DFT results

Calculations on Ru2Co2Ni (P2/m) with PBEsol yield a theoretical density of 10.62 g/cm^3, a mean nearest-neighbour (NN) spacing of 2.494 Å, a unit-cell parameter a of 4.481 Å, a unit-cell edge length b of 2.582 Å, a cell length c of 10.35 Å and a cell angle beta (conventional cell) of 98.39 deg.
Calculations on Lu2Ti2O7 (lutetium titanate) (No. 12) (ε_[001] = +3%, uniaxial) with PBEsol yield a calculated minimum direct band gap of 3.694 eV.
With r2SCAN, we obtain for wurtzite ZnO (P63mc) a unit-cell parameter a of 3.239 Å, a cell length c of 5.231 Å, a theoretical density of 5.688 g/cm^3, a mean nearest-neighbour (NN) spacing of 1.975 Å, a shortest Zn nearest-neighbour distance of 1.975 Å and a maximum first-shell bond length around zinc of 1.980 Å. Experiment gives it a = 3.249, c = 5.204 Å (wurtzite) and a density of 5.68 g/cm³ (zincite, from specific gravity).
Calculations on zirconium tungsten cobalt silicide (ZrWCoSi2) (No. 119) (+3% (110) biaxial strain) with r2SCAN yield a total magnetic moment per atom of 0.48 Bohr magnetons per atom.
With PBEsol, we obtain for YZr3 intermetallic (No. 187) a bulk modulus K of 79 GPa.
With PBEsol, we obtain for AgCsAsCl6 (No. 5) an arithmetic mean of the Voigt and Reuss shear moduli of 3.45 GPa, a Hill Young's modulus EH of 9.46 GPa, a VRH Poisson's ratio of 0.372, an aggregate compressional wave velocity VP of 2.377 km/s, a transverse elastic wave velocity in the polycrystal of 1.073 km/s and a Debye temperature from elastic constants of 112.8 K.
Calculations on Si5C3 (No. 160) with rMS-RPBEl yield an electronic density of states near the Fermi level (within about 0.2 eV) of 0.156 states/eV per atom.
Calculations on Mg3BN3 (P63/mmc) with mBJ yield a calculated band-gap energy of 2.52 eV.
Calculations on ordered In0.25Ga0.75As0.5P0.5 (No. 38) with HSE06 (remark: doubtful: it includes the strain energy of another functional's geometry) yield a formation energy from the elements of -0.42 eV per atom.
With MACE-MPA-0 (machine-learned potential), we obtain for NiAs-type BaO (P63/mmc) (-2% biaxial strain in the (11-20) plane) a cell volume per atom of 21.2 A^3/atom.
With HSE06, we obtain for Cd2Au3Si (R-3m) (remark: without LO-TO splitting) a highest phonon wavenumber at q = 0 (without LO–TO splitting) of 314 cm⁻¹.
With OFR2, we obtain for ZrCu2Sn2 intermetallic (No. 139) a formation energy from the elements of -0.05 eV per atom.
With PBEsol, we obtain for lithium samarium sulfide (LiSmS2) (No. 166) (remark: without LO-TO splitting) a highest phonon wavenumber at q = 0 (without LO–TO splitting) of 264 cm⁻¹.
With PET-OMat-S (machine-learned potential), we obtain for Cu3Zr3SiGe2 (No. 189) a frequency of the lowest Γ-point optical mode (negative values denote imaginary frequencies) of 93.94 cm⁻¹.
Calculations on hafnium zirconium titanium nitride (Hf2ZrTi3N6) (No. 12) (ε_[100] = -1.6%, uniaxial) with r2SCAN yield a frequency of the lowest Γ-point optical mode (negative values denote imaginary frequencies) of 91.47 cm⁻¹.
With r²SCAN+SOC, we obtain for ordered Cd0.8Hg0.2S0.2Se0.8 (No. 160) an electron band mass of 0.06 m_e.
Calculations on KGaAsH (P3m1) with r2SCAN yield an electron band mass of 0.10 m_e.
With PET-OMAD-S (machine-learned potential), we obtain for IrZnCuGa intermetallic (No. 216) (remark: without LO-TO splitting) a highest phonon wavenumber at q = 0 (without LO–TO splitting) of 206 cm⁻¹.
Calculations on zirconium nitride (Zr2N) (No. 141) (+4.5% (001) biaxial strain) with r2SCAN yield a unit-cell parameter a of 4.726 Å, a cell length c of 9.276 Å, a theoretical density of 6.298 g/cm^3, a mean nearest-neighbour (NN) spacing of 2.189 Å, a shortest N nearest-neighbour distance of 2.189 Å and a maximum first-shell bond length around nitrogen of 2.367 Å.
With HSE06, we obtain for francium manganese chloride (Fr2MnCl6) (No. 225) a total magnetic moment per atom of 0.33 Bohr magnetons per atom.
Calculations on α-platinum dioxide (No. 164) with LDA yield a calculated minimum direct band gap of 1.848 eV.
Calculations on Pb2GeSn (P3m1) (-0.8% biaxial strain in the (0001) plane) with PBEsol yield a cell volume per atom of 34.4 A^3/atom.
With r2SCAN, we obtain for tungsten zirconium tantalum germanide (WZrTa2Ge2) (No. 107) an electronic density of states near the Fermi level (within about 0.2 eV) of 0.521 states/eV per atom.
Calculations on SrAg2S2 (I41/amd) (+2% uniaxial strain along [110]) with r2SCAN yield a cell volume per atom of 24.1 A^3/atom.